Computed values

Ba₂BiO (Fd3̄m); r2SCAN+rVV10; magnetization M: 0.0 μB/atom
Fe₁₃Ga₃ (Amm2); r²SCAN; mass density: 8.02 g/cc; E_hull (compound itself excluded from the hull): 15 meV per atom; cohesive energy per atom: 4.41 eV atom⁻¹; electronic DOS g(E_F): 0.57 per eV per atom
MgPt₃O₆ (R3); harmonic phonons in HSE06 (as a correction to r2SCAN's, with PBEsol+U's Born charges); per-axis RMS thermal displacement of Mg atoms at 298 K from HSE06: 0.08 Å; magnesium phonon band centre (HSE06 hybrid functional): 283 cm⁻¹
Ba₂MoO₄ (Immm); r2SCAN+U (remark: the magnetic order is undecided); magnetization M: 0.0 μB/atom
Ga₃Al (P4₂/mnm); r²SCAN; formation enthalpy: 0.2 eV atom⁻¹
Sc₂O₂S (P3̄m1); r²SCAN; r2SCAN electronic dielectric constant: 5.82
CuHg₂GaTe₄ (P4̄2m), (1 1 0) slab; r2SCAN+rVV10; specific surface energy: 0.4 J m-2
AgZn₂AlSe₄ (I4̄2m); r²SCAN; shear modulus: 24 GPa; E: 64 GPa
Zr₂AlN (P6₃/mmc), spin-orbit: if heavy; r²SCAN; phonon-limited resistivity along the most conductive direction at 300 K: 22.32 μΩ·cm; ratio of the resistivity along the least conductive direction to that along the most conductive: 1.33; phonon-limited resistivity at 77 K from the Ziman formula (r2SCAN, including any spin-orbit correction): 2.66 μΩ·cm; phonon-limited TCR at 300 K (r2SCAN, including any SOC correction): 0.401 % per K; τ_Drude (300 K, r2SCAN, SOC-corrected where applicable): 12.1 fs; ħω_p (r2SCAN, incl. any SOC correction): 4.08 eV
Mg₄ZnO₅ (I4/m); r²SCAN; magnetization M: 0.0 μB/atom
PbSn₃Se₄ (Pm), temperature: 900, bands: hse06, carriers: electrons, doping: 19; strained cells' stresses (r2SCAN+rVV10); longitudinal modulus used as AMSET input: 57 GPa
NaGdTi₂O₆ (Cmc2₁); r²SCAN; formation enthalpy: -3.3 eV atom⁻¹
Hf₃₁C₁₆N₁₆ (R3m); r²SCAN; formation enthalpy: -1.5 eV atom⁻¹
Y4CoSc3W4O24 (P1); r2SCAN+rVV10; mass density: 6.44 g/cc; E_hull (compound itself excluded from the hull): 43 meV per atom; cohesive energy per atom: 6.90 eV atom⁻¹
SrPtGe (P213); r²SCAN; formation enthalpy: -1.0 eV atom⁻¹
HfCuSi2 (P4/nmm); GGA-PBEsol; mass density: 8.37 g/cc; E_hull (compound itself excluded from the hull): 4 meV per atom; electronic DOS g(E_F): 0.38 per eV per atom
Cs2Rb4Mn2O5 (P42/mnm), (101) surface; r2SCAN+U; specific surface energy: 0.3 J m-2
TlLaW₂O₈ (C2/c); HSE; theoretical lowest direct bandgap: 4.70 eV; theoretical SOC-corrected band gap: 4.54 eV
CoSn₃F₃ (Im3̄); r2SCAN+rVV10; theoretical electronic band gap: 1.1 eV
ZnTe₂ (Pa3̄), temperature: 600, bands: hse06, carriers: electrons, doping: 19; strained cells' levels (r2SCAN, without spin-orbit coupling); electron deformation potential: 1.2 eV
InN; r²SCAN; mass density: 6.86 g/cc; cohesive energy per atom: 3.69 eV atom⁻¹ [measured: density 6.78 g/cm³ (wurtzite), cohesive energy 3.98 eV per atom (wurtzite)]
Sc₂Zr₂O (Fd3̄m); r2SCAN+rVV10; formation enthalpy: -1.0 eV atom⁻¹
AgGaTe₂ (I4̄2d), temperature: 300; Boltzmann equation in PET-MAD, on a structure that the potential relaxed and DFT didn't; directionally averaged lattice contribution to the thermal conductivity at 300 K (MLFF + BTE): 2.42 W m⁻¹ K⁻¹; lattice thermal conductivity along the most conductive direction at 300 K from the Boltzmann transport equation with a machine-learned potential: 2.45 W m⁻¹ K⁻¹; lattice thermal conductivity along the least conductive direction at 300 K (BTE, machine-learned potential): 2.34 W m⁻¹ K⁻¹; κ_L,max/κ_L,min at 300 K (MLIP, BTE): 1.05; MLIP-BTE average κ_lat at 300 K with no isotope scattering: 2.43 W m⁻¹ K⁻¹; phonon ⟨Γ/ω⟩ at 300 K (MLIP, BTE): 2.20 % [measured: thermal conductivity 1 W/(m K) (chalcopyrite, 300 K)]
YBiGaSbO₇ (Ima2); r²SCAN; shear modulus: 81 GPa; E: 207 GPa